Computed values

formula, case, theory, remark, isotropic part of the ¹³⁹La hyperfine tensor [MHz], b(¹³⁹La) (A∥ = a_iso + 2b) [MHz]
hexagonal lanthanum oxide, "defect pair of a N dopant on an O site and a N dopant on an O site, charge -1, spin 1/2, on the O site with 6 La at a mean 2.73 Å and the O site with 4 La at a mean 2.39 Å, about Cs symmetry, nucleus: La with 6 O at 2.37 to 2.86 Å and 1 N at 2.39 Å, 5.08 Å from the atom with the most spin", r²SCAN on HSE06 geometries, this charge is never the stable one; the isotropic part lacks core polarization, 29.0, 2.20